gaseous Co(CO)2(NO)(NMe3)⁺, doublet, cation of: dicarbonyl(nitrosyl)(trimethylamine)cobalt
functional: ωB97X-D3(BJ)
shortest distance from the central cobalt atom to a ligand carbon atom: 1.936 Å
largest Co–C separation between centre and ligand: 1.960 Å
shortest distance from the central cobalt atom to a ligand nitrogen atom: 1.809 Å
largest Co–N separation between centre and ligand: 2.067 Å
θ(C–Co–C): 98 °
smallest C–Co–N bond angle: 101 °

gaseous Co(EtCp)(OH)⁺, singlet, cation of: (ethylcyclopentadienyl)(hydroxo)cobalt
functional: ωB97X-D3(BJ)
remark: a ground state's spin is unsure
shortest distance from the central cobalt atom to a ligand carbon atom: 1.985 Å
largest Co–C separation between centre and ligand: 2.059 Å
distance between the cobalt and oxygen atoms: 1.667 Å
EtCp-Co-O angle: 154 degrees